First-principles data

(101) surface of α-cristobalite SiO2 with a single-silanol density of 4.9 nm⁻², O atom (in C6H15HfO3; bonded to H and Hf; accepting an H bond from O) of the adsorbed product of the step O-Hf(OiPr)3* + H2O → O-Hf(OH)(OiPr)2* + iPrOH (earlier: Hf(OiPr)4 monomer binds at O-H and loses OiPr as iPrOH), coverage 0.61 per nm² by PBEsol ΔSCF on r2SCAN+rVV10 geometries (remark: its lab check passed, but had no case like this; the product may have lower forms) → O 1s XPS peak position on a binding-energy scale zeroed at the adsorbate-free surface's vacuum level and calibrated with one measured line 537.64 eV, binding energy offset of the oxygen 1s photoemission peak from the substrate's own peak -0.31 eV